DFT results

LAK on r2SCAN geometries gives an In atom (bonded to 5 O at 2.04 to 2.33 Å) in amorphous InGaZnO4 (sample 3, generated by quenching, no defect introduced) (remark: such values missed their lab check, which had only other elements; a learned potential made the glass; the sign means little, as η is near 1) a ¹¹⁵In C_Q of 232 MHz.